Compound; Space group; Functional; Volume [Å³ per atom]
LiSnS2; R-3m; PET-MAD-S 1.6 (machine-learned potential); 19.5
La2AgAuGa4; Amm2; HSEsol+SOC; 20.4
Hf5ZrCo4; P4/mmm; DFT-r2SCAN; 17.2
Ba4Sn3SiGe4; P1; DFT-PBEsol; 29.7
Rh21NiPt2; Immm; PET-OMat-S (machine-learned potential); 14.1
HfTaNb; P4/nmm; PET-OMat-S (machine-learned potential); 19.7
RbInP; C2/m; r²SCAN+rVV10+SOC; 28.4
ZrTaCoNi3; R3m; DFT-PBEsol; 12.9